We ran transition-state theory on r2SCAN+rVV10 with PBEsol's prefactor on a single Fe adatom at a type-A step edge (square microfacet) of Pt(111) (remark: this method missed its lab check on barriers; the slab's magnetism may be an artefact) and found that its on-terrace surface-diffusion hopping rate per path at 25 °C is 1.3e+09 s⁻¹, its on-terrace surface-diffusion hopping rate per path at 100 °C is 6.3e+09 s⁻¹, its on-terrace surface-diffusion hopping rate per path at 250 °C is 3.8e+10 s⁻¹ and its on-terrace surface-diffusion hopping rate per path at 400 °C is 1e+11 s⁻¹.

We ran DFT-HSE06 on an O atom (bonded to 1 H at 0.96 Å, 1 Ga at 2.07 Å, 1 In at 2.21 Å and 1 Zn at 2.29 Å; bonded to the added H; 0.9 Å into the amorphous InGaZnO4 from the interface) at an O vacancy with added H (charge +3; 0.4 Å into the amorphous InGaZnO4 from the interface) in a stack of Al2O3 on InGaZnO4 (both amorphous) (remark: one small model of the interface; includes a wider rearrangement of the stack; an unsure alignment; atoms move off their sites; the passivant doesn't stay bonded at the defect) and found that its ground-state IAO charge of O is -0.79 e.

When an In atom (with a share of the trapped electrons; neighbours O at 2.19, 2.19, 2.27, 2.36 and 2.40 Å; nearest metal Ga at 2.74 Å; 2.23 Å from the defect) at an O vacancy holding one H (charge -1; as H on metal; the missing O was bonded to 1 In and 2 Ga; nearest metals Ga at 1.7 Å, Ga at 1.9 Å, In at 2.2 Å, In at 3.2 Å and Ga at 3.5 Å) in non-crystalline In-Ga oxide of metal composition In:Ga = 1:2 is calculated with HSE06 on r2SCAN geometries (remark: such values missed their lab check, which had only other elements; a learned potential made the glass; the structure isn't a minimum in HSE06; metals trap two of the electrons, and in HSE06 such forms are almost never as stable as charge +1), the ¹¹⁵In quadrupole coupling C_Q (eQV_zz/h) is -134 MHz and the ηQ is 0.57.

When the reaction HfCp2Cl2* + H* → HfCp2Cl* + HCl* on Si-terminated HfSi(210) (axes b < c < a) is calculated with harmonic transition-state theory on r2SCAN+rVV10//rev-vdW-DF2 (remark: the same calculation in rev-vdW-DF2 missed its lab check on barriers; freeing the products takes more than this barrier; no saddle, and the path may rise further; a reactant or product has no intact minimum), the log10 of the forward rate constant in s⁻¹ at 200 °C, per site at unit coverages is -4.5, the log10 of the forward rate constant in s⁻¹ at 300 °C, per site at unit coverages is -1.3 and the log10 of the forward rate constant in s⁻¹ at 400 °C, per site at unit coverages is 0.9.

We ran DFT-r2SCAN on zinc diffusing interstitially in theta-Al2O3 (path: the lowest for long-range travel along one line, charge +2) (remark: a rival form or path lies close; not checked against measurements) and found that its diffusion barrier at -1.5% volume change under isotropic (hydrostatic) strain is 0.881 eV, its diffusion barrier at +1.5% volume change under isotropic (hydrostatic) strain is 0.920 eV, its hopping barrier for (001) biaxial strain of +2% is 0.678 eV, its hopping barrier at ε = -1% under uniaxial stress σ ∥ [100] is 0.930 eV and its hopping barrier at ε = +1% under uniaxial stress σ ∥ [100] is 0.871 eV.

We ran RPBE//rev-vdW-DF2 on bond cleavage in CH3CH2I* yielding CH2CH2I* and H* on the (111) facet of Rh after preadsorption of 1.9 C5H4Et per nm² (lateral cell area: 1.57 nm²) (remark: the barrier may be too high, as the path starts above the reactants' lowest state; any barrier to entering the layer is left out; only an estimate, as no saddle converged; a reactant or product has no intact minimum; further bonds break past the saddle) and found that its Ea,app (from the gas-phase reactant) is 1.49 eV.

We ran transition-state theory on HSE06-D3(BJ)//r2SCAN+rVV10 on the reaction O-SbCl2* + Se(SiMe3)2 → O-SbCl(Se(SiMe3))* + SiMe3Cl (ligand swap with a co-reactant; following O-H* + SbCl3 → O-SbCl2* + HCl; the grafted Sb is bonded to one O of the surface) on α-cristobalite SiO2(101) with 4.9 single silanols per nm² (1.63 nm² cell) (remark: not checked against measurements; a higher saddle may lie on the way) and found that its base-10 logarithm of the rate constant (s⁻¹) at 100 °C, with the adsorbed state as the initial state is -4.8, its base-10 logarithm of the rate constant (s⁻¹) at 200 °C, with the adsorbed state as the initial state is -1.4, its base-10 logarithm of the rate constant (s⁻¹) at 300 °C, with the adsorbed state as the initial state is 0.9 and its base-10 logarithm of the rate constant (s⁻¹) at 400 °C, with the adsorbed state as the initial state is 2.4.

When Si on Al's site near the interface of amorphous Al2O3 on amorphous SiO2 (0.1 Å into the amorphous Al2O3 from interface 2, at a site bonded to 4 O) is calculated with HISS (remark: one site in one model; a metastable level in HSE06; the glass itself may hold the carrier; the same calculation in HSE06 missed its lab check), the (+1/0) charge transition level above the VBM of amorphous Al2O3 is 6.43 eV.

We ran r2SCAN on r2SCAN+rVV10 geometries on a free-standing (101) slab of tetragonal (P42/nmc) Hf0.5Zr0.5O2 with 6 cation layers (indexed on a 3.6 × 3.6 × 5.2 Å cell, Hf and Zr in alternate planes, bare, doped with 1 Y for Hf and 1 interstitial H per 45 Å² cell, dopants in the outermost cation layer) (remark: the same calculation in r2SCAN+rVV10 missed its lab check; the doped film is only metastable with the dopants in the middle) and found that its Y seg. energy vs. mid-slab position (favourable when negative) is -2.196 eV per Y.

When gaseous BCl2(hmds) (name: (bis(trimethylsilyl)amino)dichloroborane) is calculated with ωB97M-V//ωB97X-D3(BJ) (remark: the ion is at best metastable), the B-centred 2p character of the orbital holding the additional electron in the structurally relaxed anion is 46 %, the Cl-centred 3p character of the orbital holding the additional electron in the structurally relaxed anion is 17 %, the B-centred 2s character of the orbital holding the additional electron in the structurally relaxed anion is 12 %, the Si-centred 3p character of the orbital holding the additional electron in the structurally relaxed anion is 4 %, the proportion of the added electron's orbital lying outside the occupied shells of the free atoms at the optimized anion geometry is 10 % and the RMS orbital radius of the additional electron in the relaxed negative ion is 1.9 angstrom.

We ran LAK on r2SCAN geometries on a metal with a share of the trapped electrons at an O vacancy holding one H (charge -1; with two electrons trapped on metals) in non-crystalline Ga-Zn oxide of metal composition Ga:Zn = 1:2 (remark: such values missed their lab check; a learned potential made the glass; some sites may ionize in a larger cell; some sites include a lasting rearrangement of the glass; most sites are probably less stable than at charge +1) and found that its mean absolute ⁶⁷Zn quadrupolar coupling constant C_Q over 25 sites where that atom is Zn is 25.3 MHz, its smallest magnitude of C_Q = e²qQ/h for ⁶⁷Zn among 25 sites where the species is Zn is 12.4 MHz, its highest absolute value of C_Q(⁶⁷Zn) across 25 Zn-occupied sites is 44.7 MHz, its 1σ variation over 25 Zn sites in the unsigned ⁶⁷Zn NMR quadrupolar coupling C_Q is 8.9 MHz, its mean magnitude of the nuclear quadrupole coupling constant C_Q of ⁶⁷Zn over the 3 sites bonded to 2 O is 42.2 MHz and its mean magnitude of the nuclear quadrupole coupling constant C_Q of ⁶⁷Zn over the 21 sites bonded to 3 O is 22.8 MHz.

When the gas-phase protolysis Sc(Me-amd)Cp2 + HI → Sc(Me-amd)CpI + CpH (Me-amd: N,N'-dimethylacetamidinate) is calculated with transition-state theory with Eckart tunneling on ωB97M-V//ωB97X-D3(BJ) (remark: this method missed its lab check on rates), the common logarithm of the limiting high-pressure reaction probability per collision at 100 °C is -11.3, the common logarithm of the limiting high-pressure reaction probability per collision at 200 °C is -10.0, the common logarithm of the limiting high-pressure reaction probability per collision at 300 °C is -9.1 and the common logarithm of the limiting high-pressure reaction probability per collision at 400 °C is -8.5.

When the (C_{O}–Si_{Zr}) defect complex in monoclinic ZrO2 (charge +3, spin 1/2, on the O site with 3 Zr at a mean 2.09 Å, about C1 symmetry, nucleus: O with 1 Si at 1.74 Å and 3 Zr at 2.21 to 2.46 Å, 2.63 Å from the atom with the most spin) is calculated with DFT-HSE06, the ¹⁷O HFC principal value Aii (lowest in magnitude) is -5.63 MHz, the ¹⁷O principal hyperfine coupling constant (middle by magnitude) is -5.72 MHz, the ¹⁷O HFC principal value Aii (greatest in magnitude) is -14.2 MHz and the core-polarization contribution to the ¹⁷O isotropic hyperfine coupling constant is 2.03 MHz.

We ran r2SCAN+rVV10 on perovskite-type CaTiO3 in which strontium replaces 1 of the calcium atoms and zirconium replaces 1 of the titanium atoms in 8 formula units (one SQS realization, zero-stress geometry, s.g. P1, a ≤ b ≤ c in pseudocubic notation) (remark: not checked against measurements; the perovskite cell's tilts and polarity may come from its cation order; includes local shifts around the defects) and found that its average a-axis polar displacement of titanium atoms is 0.001 angstrom, its b component of the average Ti polar displacement is 0.004 angstrom and its c component of the average Ti polar displacement is 0.057 angstrom.

We ran DFT-HSE06 on a Si vacancy near the interface of nitrided SiO2 on Si(110) (8.4 Å into the Si from interface 1, at a site bonded to 4 Si) (remark: one site in one model; this method missed its lab check) and found that its Et − Ev (+1/0), Si is 0.08 eV, its E_CBM(Si) − ε(+1/0) is 1.05 eV, its (+1/0) charge transition level above the VBM of amorphous SiO2 is 3.55 eV, its E_CBM(a-SiO2) − ε(+1/0) is 3.92 eV, its Et − Ev (0/-1), Si is 0.77 eV and its E_CBM(Si) − ε(0/-1) is 0.35 eV.

We ran PBEsol ΔSCF on r2SCAN+rVV10 geometries on a C atom (bonded to 3 H and N; C-N 1.46 Å; one of 2 alike) of intact adsorbed SiMe2(NMe2)2 on bare m-HfO2(001) surface (adsorption density 0.95 nm⁻²) (remark: not checked against measurements; the surface is metastable, as it has a lower form; a bond of the surface opens) and found that its carbon 1s core-level shift (CLS) vs. the C atom with 3 H and one N as nearest neighbours in the free SiMe2(NMe2)2 molecule is 0.19 eV.

We ran DD-r2SCAN on interstitial Si in diamond cubic Si (Fd-3m) (net spin 1 μB at charge +1 and 0 μB at charge 0, in a metastable form at charge +1) (remark: one charge is never the lowest (negative U)) and found that its charge-state transition level (+1/0) referenced to the VBM is 0.39 eV and its donor ionization energy (+1/0) is 0.76 eV.

When Pt(CH3)2(CO)2* ⟶ Pt(CH2)(CH3)(CO)2* + H* on a 15.8 nm⁻² Si-precovered, Si-terminated PtSi(011) surface (b < a < c) (lateral cell area: 1.58 nm²) is calculated with r2SCAN+rVV10//rev-vdW-DF2 (remark: the same calculation in rev-vdW-DF2 missed its lab check on clean surfaces' barriers; the surface itself rearranges; the search may have missed a lower arrangement of the layer; a lower path, on which other bonds change too, may exist; it binds differently on the clean surface), the TS energy shift, covered minus clean surface, gas-referenced is 1.31 eV.

When oxygen vacancy occupied by two hydrogen atoms in low-density amorphous InGaZnO4 (4.75 g/cm³) (per-site values, averaged) is calculated with HISS + transition-state theory with r2SCAN prefactors (remark: a learned potential made the glass; not checked against measurements; a larger cell would probably lower r2SCAN's barrier at some sites), the log10 rate constant (s⁻¹) for the lowest-barrier conversion of two metal-bound H into one metal-bound H and a hydroxyl, q = 0, T = 100 °C is -8.5, the log10 rate constant (s⁻¹) for the lowest-barrier conversion of two metal-bound H into one metal-bound H and a hydroxyl, q = 0, T = 250 °C is -2.3 and the log10 rate constant (s⁻¹) for the lowest-barrier conversion of two metal-bound H into one metal-bound H and a hydroxyl, q = 0, T = 400 °C is 1.2.

When H(ads) on Ir(111) carrying 1.9 preadsorbed hfac ligands per square nanometre (1.61 nm² cell, hfac: hexafluoroacetylacetonate) is calculated with rev-vdW-DF2, the shortest interfacial H–Ir bond, adsorbate H to surface Ir is 1.60 angstrom.

We ran DD-PBE0 on HSE06 geometries on the (Vac_{In}–H_{i}) defect complex in zinc-blende InP (charge -1, spin 1/2, about Cs symmetry, nucleus: P with 3 In at 2.56 Å, with the most spin) (remark: the isotropic part lacks core polarization) and found that its ³¹P isotropic hyperfine interaction a_iso is 206 MHz and its ³¹P dipolar HFC A_dip (A∥ = A_iso + 2A_dip) is 218 MHz.

When the B_{N} defect in cubic BN (M_tot = 0 μ_B at q = +4, M_tot = 1 μ_B at q = +3) is calculated with DFT-r2SCAN (remark: one charge is never the lowest (negative U); an unsure charge correction; such energies were too low in their lab check), the vertical optical emission energy, conduction band to defect, charge +4 before capture is 3.23 eV and the E_abs for hole photoemission to the valence band from q = +4 (vertical) is 1.77 eV.

We ran RPBE on r2SCAN geometries on K solute in IrO2 (P4_2/mnm) (rich limits from the elemental reference phases or the onset of spontaneous vacancy formation, neglecting secondary compound phases) (remark: the same calculation in r2SCAN missed its lab check; this route is in doubt) and found that its equilibrium activation energy for diffusion by the Ir vacancy mechanism, relative to its most stable site (Ir-rich limit) is 5.73 eV and its equilibrium Ea for Ir-vacancy-assisted diffusion from the ground-state site, O-rich is 3.90 eV.

We ran r2SCAN with semicore states on a Zn atom (bonded to 4 O at 1.93 to 2.03 Å) in amorphous oxide with a metal composition of In:Ga:Zn = 5:1:6 (quenched, defect-free, sample ID 7) (remark: such values missed their lab check; a learned potential made the glass) and found that its ⁶⁷Zn quadrupolar coupling constant C_Q is 23.8 MHz.

When an In atom (bonded to 5 O; to 6 O without the defect; 3.86 Å from the defect) at an O vacancy (charge +2; the missing O was bonded to 2 In and 2 Zn; nearest metals In at 2.1 Å, Zn at 2.4 Å, In at 2.6 Å, Zn at 2.8 Å and Zn at 2.8 Å) in amorphous oxide with a metal composition of In:Ga:Zn = 5:1:3 is calculated with LAK on r2SCAN geometries (remark: such values missed their lab check, which had only other elements; a learned potential made the glass; includes a lasting rearrangement of the glass), the ¹¹⁵In quadrupole coupling C_Q (eQV_zz/h) is 190 MHz.

When the aqueous Ge(OH)3-OSiH3 + H3PO4 reaction (Ge–O cleavage, SiGe oxide cluster model) (with 4 extra explicit water molecules and 1 M etchant, via an associative route) is calculated with LC-ωPBE-D3(BJ)/SMD//B3LYP-D4 (remark: this method missed its lab check; the change with temperature is unreliable), the lg(k/s⁻¹) per bond from Eyring theory at 80 °C and c(etchant) = 1 mol/L is 3.7 and the lg(k/s⁻¹) per bond from Eyring theory at 160 °C and c(etchant) = 1 mol/L is 3.2.

When Mn migration by the vacancy mechanism in ZrB2 (P6/mmm) (on Zr's site, paired with a vacancy of Zr) is calculated with DFT-r2SCAN (remark: not checked against measurements; may not be converged with the cell's size), the Eb(solute–vacancy), with Eb > 0 for attraction is -0.15 eV.

When the Ba_{C} defect in C (Fd-3m) (+2 charge state with 2 unpaired e⁻) is calculated with DFT-r2SCAN, the radial distance R of the 4 nearest C atoms from Ba is 2.11 angstrom and the force constant k of the Ba–C stretch (4 nearest C atoms) is 17.0 eV/Å².

When the (F_{O}–Si_{Ge}) defect complex in quartz-type GeO2 (charge +1, C1 symmetry, local vibrational mode: the 7th highest of 9, in a phonon gap) is calculated with DFT-r2SCAN, the fraction of the mode's kinetic energy localized on the defect's F atom is 0.04, the KE(O)/KE(mode) for O at 1.62 Å from defect Si (3rd highest ratio of 3 such atoms) is 0.03 and the mode kinetic energy fraction on O at 3.14 Å from the defect's F is 0.03.

We ran DFT-HSE06 on the Cl_{C} defect in zinc-blende SiC (M_tot = 1 μ_B at q = +2, M_tot = 0 μ_B at q = +1) (remark: such barriers missed their lab check, and real ones can be far lower) and found that its Eb,n (classical, CC diagram, q = +2 before capture) is 0.26 eV and its nonradiative electron capture barrier in the Marcus approximation, charge state +2 before capture is 0.24 eV.

We ran RPBE-D3//r2SCAN+rVV10 on BF3 adsorbed on the clean β-Si3N4(0001) surface (coverage 0.67 per nm², reacted: split into BF2 (on N and Si) and F (on Si), 1 B-F bond opened) (remark: not checked against measurements; the surface is metastable, as it has a lower form; other products may be lower) and found that its adsorption energy of the reacted state relative to the gas-phase molecule (negative if exothermic) is -3.58 eV.

When an O atom (bonded to 1 H at 0.98 Å and 2 Hf at 2.04 to 2.17 Å; bonded to the added H; 0.7 Å into the monoclinic HfO2 from the interface) at interstitial H (charge +1; 0.2 Å into the monoclinic HfO2 from the interface) in a stack of monoclinic HfO2(001) on amorphous SiO2 is calculated with PBEsol ΔSCF on HSE06 geometries (remark: atoms' shifts narrowly missed their lab check; one small model of the interface), the O 1s chemical shift relative to the same atom in the absence of the defect is 2.11 eV, the O 1s binding-energy shift excluding final-state screening, vs. the same atom with no defect is 1.42 eV and the final-state contribution to the O 1s core-level shift relative to the same atom without the defect is 0.69 eV.